Simulation summary

* Y3ScC2Se2(11-20) surface (space group P3m1), slab thickness = 3.7 Å: HISS electron affinity 2.08 eV
* SnTaNbO6(010) surface (space group Cm), slab thickness = 5.8 Å: DFT (LDA) electron affinity 4.38 eV
* scheelite GdNbO4(101) surface, slab thickness = 4.7 Å: DFT-PBEsol electron affinity 2.35 eV
* Rb3LaCl6(010) surface (space group C2/m), slab thickness = 12.0 Å: AM05 electron affinity 2.31 eV
* MgAgInSe3(010) surface (space group Cm), slab thickness = 8.5 Å: LAK electron affinity 3.96 eV
* Cu2SiSeTe2(100) surface (space group Cmc21), slab thickness = 12.2 Å: WC electron affinity 3.83 eV
* CdGeTeO6(11-20) surface (space group P312), slab thickness = 10.1 Å: DFT-PBEsol electron affinity 6.44 eV
* Sr2AsCl(11-20) surface (space group R-3m), slab thickness = 8.9 Å: r2SCAN+SOC electron affinity 2.27 eV
* In3Ga2AsSb4(100) surface (space group Imm2), slab thickness = 8.9 Å: DFT (LDA) electron affinity 4.30 eV
* CdZn3S4 (space group Cm), (010) surface, 5.8 Å film: GAM electron affinity 3.54 eV
* NaTl2CrCl6(10-10) surface (space group P-3m1), slab thickness = 6.0 Å: hybrid DFT (HSE06) electron affinity 3.52 eV
* In2Ga2AlAs5(100) surface (space group I-4m2), slab thickness = 6.2 Å: DFT (r2SCAN) electron affinity 4.71 eV